Simulation summary

Ti2Sn (space group P63/mmc), silicon-for-tin substitution, 1 in 12 / SG4 (remark: doubtful: it includes the strain energy of another functional's geometry) / substitution energy E_sub: -0.6 eV